Crystal  Symmetry  System  Functional  Remark  Result
orthorhombic CoPtB  Fmmm  -  DFT (PBEsol)  doubtful: the average over energy may be far from the value at the Fermi level itself, and can even change the other way  density of electronic states g(E) within roughly 0.4 eV on either side of the Fermi level 0.885 states/eV per atom; near-E_F spin polarization -45.89 %
tetragonal TiNbCN  P4/mmm  Ta atom occupying a Nb lattice site (Ta_Nb), 1 in every 8 substituted  DFT (PBEsol)  -  density of electronic states g(E) within roughly 0.4 eV on either side of the Fermi level 0.381 states/eV per atom
ferroelectric LiTaO3  R3c  (11-20) surface, 10.3 Å film  DFT (PBEsol)  -  EA 3.37 eV
silicon dioxide (SiO₂)  -  thin film exposing the (100) face, approx. thickness 8 Å, S instead of the outermost O  PBE+D3(BJ)  -  EA 3.68 eV
monoclinic Rb₂N₂O₃Se₂S  Pm  -  HSE06@PBE  -  calculated E_g 2.00 eV
In2AlP3  P3m1  Hf substituting for In (site 1 of 2), 1 in 8  DFT (r2SCAN)  -  lattice constant a 4.063 Å; unit cell dimension c 10.02 Å; avg. dopant–NN distance (4 neighbors) 2.496 Å; volumetric strain based on volume per atom -0.034 %
cubic CuAl₃(111)  Pm3̄m  d_slab = 9.0 Å  DFT (PBEsol)  -  density of electronic states g(E) within roughly 0.2 eV on either side of the Fermi level 0.380 states/eV per atom
orthorhombic W₄Al₄BiSb₃  Imm2  -  DFT (PBE)  -  formation energy 0.21 eV/atom
tetragonal CoPtSi₄(101)  P4/mmm  d_slab = 6.4 Å  DFT (PBEsol)  -  density of electronic states g(E) within roughly 0.2 eV on either side of the Fermi level 0.209 states/eV per atom
tetragonal HfZrGe₂O₈  I4̄  -  DFT (r2SCAN)  doubtful: it includes the strain energy of another functional's geometry  formation energy -2.87 eV/atom
orthorhombic magnesium germanium nitride(100)  -  d_slab = 5.6 Å  DFT-LDA  doubtful: it includes the strain energy of another functional's geometry  surface energy 1.81 J/m2
Sc2S2Se  I-4m2  (100) surface, 5.7 Å film  r²SCAN+D3(BJ)  -  ionisation energy 5.38 eV